DFT results

r2SCAN ΔSCF on r2SCAN+rVV10 geometries gives a surface Hf atom (bonded to 4 O and 4 F; 2.4 Å below the adsorbate-free surface's top heavy atom; one of 3 alike) beside intact adsorbed SiMe3(NMe2) on fluorinated monoclinic HfO2(-111), with 18.3 F per nm² (coverage 0.76 per nm²) (remark: its lab check passed, but had no case like this; the surface is metastable, as it has a lower form; a bond of the surface opens; less sure for a transition metal in a compound) a core-level Hf 4f7/2 binding-energy shift (relative to the substrate's own line) of 0.88 eV, an initial-state part of the Hf 4f7/2 shift (relative to the substrate's own line) of 0.69 eV and a final-state (screening) part of the Hf 4f7/2 shift (relative to the substrate's own line) of 0.19 eV.
r2SCAN ΔSCF on r2SCAN+rVV10 geometries predicts that a Hf atom (in C13H17Hf; bonded to 11 C, and to O of the surface) of the adsorbed product of the step O-H* + Hf(MeCp)2Me(OMe) → O-Hf(MeCp)2Me* + MeOH on α-cristobalite SiO₂(101) surface with 4.9 single silanol groups per nm² (0.61 nm⁻² coverage) (remark: not checked against measurements; the product may have lower forms; less sure for a transition metal in a compound) has a core-level Hf 4f7/2 binding-energy shift (relative to Hf bonded to O and 11 C in gaseous Hf(MeCp)2Me(OMe)) of 0.50 eV, an initial-state part of the Hf 4f7/2 shift (relative to Hf bonded to O and 11 C in gaseous Hf(MeCp)2Me(OMe)) of 1.06 eV and a final-state (screening) part of the Hf 4f7/2 shift (relative to Hf bonded to O and 11 C in gaseous Hf(MeCp)2Me(OMe)) of -0.56 eV.
RPBE ΔSCF on r2SCAN+rVV10 geometries gives a Hf atom (bonded to 4 N) of intact adsorbed Hf(NMe2)4 on clean W(110) (0.88 nm⁻² coverage) (remark: not checked against measurements; at best metastable, as a reacted form is lower; less sure for a transition metal in a compound) a core-level Hf 4f7/2 binding-energy shift (relative to Hf bonded to 4 N in gaseous Hf(NMe2)4, after adding the adsorbate-free surface's work function) of -0.39 eV.
r2SCAN ΔSCF on r2SCAN+rVV10 geometries gives a Hf atom (bonded to 4 Cl, and to 2 N of the surface) of intact adsorbed HfCl4 on bare AlN (101̄0) substrate (1.08 nm⁻² coverage) (remark: not checked against measurements; less sure, as electrons probably drifted into a level that the hole pulls down; less sure for a transition metal in a compound) a core-level Hf 4f7/2 binding-energy shift (relative to Hf bonded to 4 Cl in gaseous HfCl4) of -1.92 eV and a final-state (screening) part of the Hf 4f7/2 shift (relative to Hf bonded to 4 Cl in gaseous HfCl4) of -1.65 eV.